DFT results

Compound	Space group	System	Theory	Remark	Surface energy per unit area [J/m^2]	lab value
alpha-copper metavanadate(100)	P-1	d_slab = 6.7 Å	DFT (LDA)	-	0.6	-
rhombohedral CoPtSi4(11-20)	R-3m	d_slab = 3.9 Å	DFT-PBE	doubtful: it includes the strain energy of another functional's geometry	1.3	-
rock-salt KCl	Fm-3m	(001) surface, 18.7 Å film	DFT-PBE	doubtful: it includes the strain energy of another functional's geometry	0.1	surface energy 0.11 J/m² ((001) face, extrapolated to 0 K, cleavage or contact angle)
monoclinic CoNiGeSi(010)	P2_1/m	d_slab = 9.8 Å	MACE-MPA-0 (machine-learned potential)	-	1.7	-
rhombohedral PbCdSSe(11-20)	R3m	d_slab = 4.2 Å	PET-MAD-S 1.6 (machine-learned potential)	-	0.3	-
cadmoselite (cadmium selenide)	-	(10-10) facet, d_slab = 11.2 Å	DFT-r2SCAN	doubtful: it includes the strain energy of another functional's geometry	0.3	-
ScVC2	R-3m	(11-20) surface, 7.7 Å film	PET-OMat-S (machine-learned potential)	-	2.4	-
SnGe2SeTe2	P3m1	(11-20) surface, 4.2 Å film	DFT (LDA)	-	0.3	-